Simulation summary

Formula & Symmetry & Functional & Result \\
\hline
K3ErSc2Te6 & C2/m & r²SCAN+rVV10 & minimum scandium–tellurium bond distance d_min 2.96 Å; minimum erbium–tellurium bond distance d_min 3.04 Å; minimum potassium–tellurium bond distance d_min 3.42 Å \\
Fe2Si3 & P-4c2, No. 116 & r²SCAN & E above hull 106 meV atom⁻¹; cohesive energy E_c 4.84 eV/atom; ρ 5.55 g/cm3 \\
Nb2CrO6 & C2/m, No. 12 & r²SCAN+U & site-averaged Cr spin moment (incl. induced contributions) 4 μB \\
Mg2HfPd3 & Cmmm & r²SCAN & energy width ΔE of the hyperbolic window 0.00 eV; average imaginary part of the interband relative permittivity (800–2500 nm) 30 \\
Pd3Cu2Zn4 & C2/m & r²SCAN & average Bader charge of Pd -0.52 e; average Bader charge of Cu 0.06 e; average Bader charge of Zn 0.36 e \\
MgFe2Rh3 & P4/mmm & r²SCAN & magnetization 1.28 T; DOS spin polarization at E_F 34 % \\
C18H8BrClF2O3 & P-1 & r²SCAN+rVV10 & occupation n_4p per Br atom 5.0; centroid of the occupied Br 4p PDOS (E_VBM = 0) -2.35 eV; occupation n_3p per Cl atom 5.0; centroid of the occupied Cl 3p PDOS (E_VBM = 0) -3.25 eV; occupation n_2p per F atom 5.1; centroid of the occupied F 2p PDOS (E_VBM = 0) -6.18 eV \\
pyrochlore In2Mn2O7 & - & r²SCAN+U & valence-band effective DOS at room temperature 1.4e+21 per cm³; VB1–VB2 splitting in the spin channel of the VBM 0.00 eV; ΔE to VB top of opposite spin 0.00 eV \\